DFT results

crystal  symmetry  method  calculated largest energy gap near the Fermi level [eV]  calculated energy gap between occupied and unoccupied states [eV]
tetragonal ordered Si2.5Ge0.5C2  I-4  r2SCAN+D3(BJ)-ATM  1.178  1.178